Calculated properties

1. Cs3RbH4Po4 (space group Imm2): WC (remark: doubtful: it includes the strain energy of another functional's geometry) energy of mixing from RbHPo and CsHPo in the Amm2 structure 1.929 meV/atom